{"formula": "YMn₃Ga₉", "sg": "No. 12", "xc": "DFT (r2SCAN)", "density of states N(E) averaged over approximately EF ± 0.4 eV [states/eV per atom]": 0.428, "spin polarisation of the electronic states near the Fermi level [%]": -25.87, "maximum site-projected spin moment [Bohr magnetons]": 3.236}
{"formula": "HfPb", "sg": "No. 63", "xc": "DFT (LDA)", "density of states N(E) averaged over approximately EF ± 0.4 eV [states/eV per atom]": 0.521}